First-principles data

m-HfO2, La(Hf)–Zr(Hf) complex, M_tot = 1 μ_B at q = 0, M_tot = 0 μ_B at q = -1
functional: DD-r2SCAN
remark: such values missed their lab check
effective phonon energy ħΩ in charge state 0, along the 0/-1 configuration coordinate: 26 meV
relaxation energy in charge state -1, from the equilibrium geometry of charge state 0: 1.63 eV
Huang–Rhys factor in charge state -1, starting from the geometry of charge state 0: 51
effective phonon energy ħΩ in charge state -1, along the 0/-1 configuration coordinate: 28 meV
emission FWHM at 0 K for electron capture in charge state 0: 0.62 eV

amorphous In-Ga-Zn-O (In:Ga:Zn = 2:1:2), In atom (bonded to 6 O at 2.12 to 2.31 Å), melt-quench model no. 6, without defects
functional: r2SCAN with semicore states
remark: such values missed their lab check, which had only other elements; a learned potential made the glass
¹¹⁵In quadrupole coupling C_Q (eQV_zz/h): -108 MHz

galena (PbS) (space group Fm-3m), point defect C(Pb)
functional: DD-RSH-CAM
remark: this charge state isn't settled
shortest C–S bond length, q = +2: 1.70 Å
C dopant offset from the lattice site at q = +2: 1.42 Å

methyl-terminated OSG (SiCOH) with Me/Si ≈ 0.33 (Si30C10O55H30 cell), reaction Si-O + H2S → Si-SH + H-O of one molecule with one Si-O bond, initial state with the molecule next to one representative site: d(Si–O) = 1.62 Å, ∠Si–O–Si = 137°, attacked Si neighbors 4 O, leaving O neighbors 2 Si
functional: r2SCAN+rVV10
remark: the glass is a bond-switching model
Si···O separation of the attacked centre and the leaving atom: 1.62 Å
distance between the attacked Si and the S of the molecule: 3.69 Å
distance d(S–H) between the molecule's S and the H being transferred: 1.34 Å
O···H distance (leaving atom to transferred atom): 2.53 Å